HSE06 predicts that an As vacancy with added NH near the interface of Al2O3 on As-terminated In0.5Ga0.5As(001) (1.1 Å into the In0.5Ga0.5As from its upper (001) interface with Al2O3, arsenic-terminated (interface 1)) (remark: one site in one model) has a total spin magnetic moment (q = 0) of 1 μB and a highest Hirshfeld atomic spin density, on In, q = 0 of 0.39 μB.
LC-ωPBE-D3(BJ)/SMD//B3LYP-D4 predicts that the breaking of the Si-Ge bond in a cluster model of SiGe, Si(GeH3)(OH)F-GeH3, on reaction with F⁻ in the aqueous phase (associative pathway, 3 additional explicit waters, etchant concentration 1 mol/L) (remark: this method missed its lab check; ωB97M-V's barriers for Ge and SiGe are far above those from measured etch rates) has an activation free energy at 25 °C (largest rise from the reactants or any earlier minimum) of 54.3 kJ/mol and a per-bond log10 TST rate (rate in s⁻¹) for 1 M etchant at T = 25 °C of 3.3.
ωB97M-V/SMD//B3LYP-D4 with 12 explicit outer waters predicts that the dissociation equilibrium [Bi(C4H5O6)(H2O)7]²⁺ ⇄ H⁺ + [Bi(C4H4O6)(H2O)5]⁺ + 2 H2O in aqueous medium (ligand, in any protonation state: L-tartrate) (remark: this method missed its lab check; the method's mean absolute error on like measurements is 1.6 log units) has an acid dissociation exponent at 25 °C of -1.0 and a standard free energy of reaction (ΔG°_r, 25 °C) of -5.9 kJ/mol.
harmonic transition-state theory on r²SCAN+rVV10//rev-vdW-DF2 predicts that the reaction Rh(C2H4)2(Cp)* → Rh(cyclo[CCHCHCHCH])(C2H4)2* + H* on Rh(100) (remark: the same calculation in rev-vdW-DF2 missed its lab check on barriers; an adsorbate's ring lies on the surface, and has nearly left its metal; the barrier may be far too high, as the path may not begin at the reactant's lowest pose) has a log10 of the forward rate constant in s⁻¹ at 200 °C of 10.0, a log10 of the forward rate constant in s⁻¹ at 300 °C of 10.4, a log10 of the forward rate constant in s⁻¹ at 400 °C of 10.7 and a log10 of the reverse rate constant in s⁻¹ at 300 °C, per site at unit coverages of 3.8.
r²SCAN predicts that a Zn atom (bonded to 4 O; 3.10 Å from the defect) at interstitial H (charge -1; as a hydroxyl; nearest metals Ga at 2.4 Å, Zn at 2.4 Å, Zn at 2.8 Å, Zn at 3.0 Å and Zn at 3.1 Å) in Ga-Zn-O in the amorphous phase (Ga:Zn at. ratio 1:5) (remark: such values missed their lab check; a learned potential made the glass; metals trap two of the electrons, and in HSE06 such forms are almost never as stable as charge +1; includes a lasting rearrangement of the glass) has a ⁶⁷Zn quadrupole coupling constant (C_Q) of -21.4 MHz and a ηQ of 0.61.
BEEF-vdW on rev-vdW-DF2 geometries gives an ordered monolayer of the thiol C12H26S (R-SH → RS* + ½ H2, R = dodecyl) on clean copper (110) surface (2-molecule cell, 4.46 molecules/nm²) (remark: not checked against measurements) a bare-substrate work function of 4.65 eV.
HSE06-D3(BJ)//r²SCAN+rVV10 predicts that the reaction Al(CH3)3(g) → Al(CH3)2* + CH3* (dissociative adsorption) at the two atoms of one dimer (bare As and bare As) on clean AlAs(001) with a c(4×4)β surface reconstruction (block-centre dimer, cell 1.28 nm²) (remark: not checked against measurements) has an adsorption energy prior to reaction (negative values indicate binding) of -0.81 eV and a product energy relative to the isolated reactants of -1.45 eV.
HSE06 predicts that the Zr_{Al}-S_{N} complex in w-AlN (charge 0, spin 1, about C3v symmetry, nucleus: Zr with 4 N at 2.12 to 2.46 Å and 1 S at 2.43 Å, part of the defect and with the most spin) (remark: not checked against measurements) has a CQ(⁹¹Zr) of -7.99 MHz and a quadrupolar asymmetry parameter ηQ of 0.00.
r²SCAN gives N on O's site next to P on Ge's site in α-quartz GeO2 [P3121] (charge 0, C1 symmetry, local vibrational mode: the 7th highest of 7, in a phonon gap) a fraction of the mode's kinetic energy on an O atom 1.58 Å from the defect's P (largest fraction among 3 such atoms) of 0.24, a fractional contribution to the mode's kinetic energy from the 2nd largest contributor of 3 oxygen atoms 1.58 Å from the defect's phosphorus of 0.22, a fractional contribution of the defect's phosphorus atom to the kinetic energy of the mode of 0.17, a fraction of the mode's kinetic energy on a nearby Ge atom of 0.09, a fractional contribution of the defect's nitrogen atom to the kinetic energy of the mode of 0.06 and a KE(O)/KE(mode) for O at 1.58 Å from defect P (3rd highest ratio of 3 such atoms) of 0.05.
PBEsol on rescaled r²SCAN geometries gives a free-standing 3.08 nm thick (100) film of TaN [Fm-3m] (14 atomic layers) (remark: not checked against measurements; partly reconstructed from the ideal cut) an energy per atom relative to the bulk crystal at 0 K of 0.016 eV/atom and an excess energy per unit nominal surface area at 0 K of 0.38 J m-2.
LAK on r²SCAN geometries predicts that an O atom (bonded to 3 Ga; 2.62 Å from the defect) at an O vacancy holding one H (charge -1; as H on metal; the missing O was bonded to 1 In, 1 Ga and 1 Zn; nearest metals Ga at 1.6 Å, Zn at 1.7 Å, In at 2.5 Å, Zn at 3.2 Å and Ga at 3.2 Å) in amorphous In-Ga-Zn oxide (In:Ga:Zn = 1:2:1) (remark: such values missed their lab check; a learned potential made the glass; metals trap two of the electrons, and in HSE06 such forms are almost never as stable as charge +1) has a ¹⁷O quadrupole coupling C_Q (eQV_zz/h) of 4.65 MHz.
HISS gives B on Si's site next to C on N's site in β-Si3N4 [P63/m] (on the N site with 3 Si neighbours at a mean 1.73 Å, net spin 1 μB at charge +1 and 0 μB at charge 0) (remark: such values missed their lab check) a vertical emission energy for radiative electron capture at charge state +1 of 3.22 eV and an E_opt (vertical), hole photoionization to the valence band from charge +1 of 3.40 eV.
r²SCAN predicts that one impact of a neutral 25 eV Ar atom on fluorinated monoclinic HfO2(-111), with 18.3 F per nm², after adding 3.1 HF per nm² (incident along the normal, on a line that passes 1.60 Å from F 2.5 Å below the top and 0.76 Å from F 3.6 Å below the top, slab at 0 K, at the moment of the greatest force on the projectile) (remark: not checked against measurements; one trajectory, not a mean) has a potential energy with respect to the substrate at rest and the projectile at infinite separation of 9.07 eV.
HSE06 gives Mg on Si's site next to interstitial Li in α-quartz SiO2 [P3221] (charge 0, spin 1/2, about C1 symmetry, nucleus: O with 2 Si at 1.60 to 1.63 Å, 2.53 Å from the atom with the most spin) a spin-up minus spin-down p occupation in the atom's PAW sphere of 0.046 electrons.
TASK on r²SCAN geometries predicts that wurtzite CdSe, space group P6₃mc (No. 186), doped with In at 2.78% of the Cd sites (4.9×10^20 cm^-3) (neutral dopants in a periodic supercell, lattice constants fixed at the undoped r2SCAN+rVV10 values, without SOC) (remark: not checked against measurements) has a ΔE_VBM (doped minus undoped, host cores aligned) of -0.028 eV, a spectral weight retained by the valence band edge of 98 %, a percentage contribution of indium to the valence band maximum (VBM) of 0.1 %, a conduction-band shift ΔEc relative to the undoped crystal, aligned at the host cores of -0.142 eV, a spectral weight PKm(k) of the conduction band edge state of 94 % and an In-projected weight of the conduction-band edge of 6.5 %.
r²SCAN with a full core hole predicts that a hydroxyl's O at interstitial H (charge +1) in In-Ga-O in the amorphous phase (In:Ga at. ratio 2:1) (remark: such values missed their lab check; a learned potential made the glass; some sites include a lasting rearrangement of the glass) has a mean O K-edge absorption onset over the 11 sites bonded to 3 In (cross-section threshold 0.25 Mb, 1 eV broadening, calibrated to the measured ZnO peak) of 533.33 eV, an onset energy of oxygen K-shell absorption (0.25 Mb crossing, 1 eV spectral broadening, calibrated with the measured ZnO peak, average of the 3 atoms with bonds to 1 In and 1 Ga) of 533.45 eV, an onset energy of oxygen K-shell absorption (0.25 Mb crossing, 1 eV spectral broadening, calibrated with the measured ZnO peak, average of the 7 atoms with bonds to 1 In and 2 Ga) of 533.96 eV, a 33-site mean of the normalised first moment M1/M0 of the O K-edge XAS (528–548 eV integration window, 1 eV broadening, calibrated against the measured ZnO peak) of 539.43 eV, a min E_centroid across 33 sites for O K-edge XAS (528–548 eV, 1 eV broadening, calibrated on the measured ZnO peak) of 538.80 eV and an O K-edge absorption centroid (528–548 eV, 1 eV broadening, calibrated to the measured ZnO peak, maximum over 33 sites) of 540.15 eV.
RPBE//rev-vdW-DF2 predicts that the reaction Mo(C6H6)2* → Mo(C6H6)* + C6H6* on Si-terminated tetragonal MoSi2(112) precovered with 1.2 C6H6 per nm² (1.65 nm² cell) (remark: the path may rise further; any barrier to entering the layer is left out; only an estimate, as no saddle converged) has an Ea,app (from the gas-phase reactant) of 0.77 eV.
r²SCAN+rVV10 predicts that Re_4 on fully CH3-terminated Si(111) (one CH3 on each top Si atom) (lowest-energy structure found, unreacted with the surface) (remark: this method missed its lab check; may include a change of the surface itself) has a formation energy per atom relative to the bulk metal of 4.69 eV and an average energy per atom needed to remove all atoms of the cluster from the surface to vacuum as free atoms of 3.27 eV.
r²SCAN+rVV10//rev-vdW-DF2 gives loss of one H atom from adsorbed AlH3Cl to the surface, forming AlH2Cl* and H*, on Al-terminated Ni2Al3(10-11) (remark: this method puts whole depositions too far uphill) a reaction energy with each species adsorbed separately of 0.13 eV.
HSE06 on r²SCAN geometries predicts that Be_i at the 90° As-core Shockley partial in AsGa [F-43m, No. 216] (Burgers vector 1/6⟨112⟩, line along ⟨110⟩, glide plane (111), core structure: glide set, with the double-period reconstruction, one defect per 16.0 Å of line) (remark: not checked against measurements) has a most stable charge state at the dislocation core with the Fermi level at mid-gap of -2 e, a lowest-formation-energy charge state in the bulk crystal, EF at midgap of 2 e and an ε(+2/0) − E_VBM in the bulk of 0.76 eV.
r²SCAN gives an O atom (bonded to 1 In, 1 Ga and 2 Zn; 3.67 Å from the defect) at interstitial H (charge -1; as a hydroxyl; nearest metals Ga at 2.4 Å, Ga at 2.6 Å, Ga at 2.6 Å, Zn at 2.7 Å and Zn at 2.8 Å) in amorphous mixed oxide of indium, gallium and zinc in the atomic proportions 1:1:4 (remark: not checked against measurements; a learned potential made the glass; it may ionize in a larger cell; metals trap two of the electrons, and in HSE06 such forms are almost never as stable as charge +1; includes a lasting rearrangement of the glass; without the cell's charged background, about 0.2 eV higher per unit of positive charge; with the core hole its sign may differ) an O 1s binding energy shift in the initial-state approximation, relative to the O mean in the pristine film of 0.40 eV and an initial-state chemical shift of the O 1s XPS binding energy from the same atom's defect-free value of 0.09 eV.
LAK on r²SCAN geometries gives an O atom (bonded to 4 In; 3.52 Å from the defect) at interstitial H (charge -1; as H on metal; nearest metals Zn at 1.7 Å, In at 2.2 Å, In at 2.4 Å, Zn at 3.1 Å and In at 3.1 Å) in amorphous In-Zn oxide (In:Zn = 5:1) (remark: such values missed their lab check; a learned potential made the glass; usually not the lowest form at this charge; includes a lasting rearrangement of the glass) a ¹⁷O quadrupole coupling C_Q (eQV_zz/h) of -2.16 MHz.
r²SCAN+rVV10//rev-vdW-DF2 gives SiH3 adsorbed on Ni/Si-terminated NiSi(111) precovered with 1.3 iPr-amd per nm² (1.54 nm² cell, iPr-amd: N,N'-diisopropylacetamidinate) (remark: the same calculation in rev-vdW-DF2 missed its lab check on clean surfaces) a formation energy referenced to gas-phase SiH4 and H2 of -0.86 eV.
ωB97M-V/SMD//B3LYP-D4 gives the second transition state for breaking the Si-O bond between Si(CH3)(OH)2 and OSiH3 with H3PO4 in aqueous solution, in a cluster model of a low-k organosilicate (2 further explicit waters, etchant at 1 mol/L, associative path; at this point: Si-O breaks and 3 H transfers) a WBI(Si–O_leaving) of 0.40, an intrinsic atomic orbital partial charge on the central silicon atom of 1.78 e and an IAO charge q(O) of the leaving atom of -0.89 e.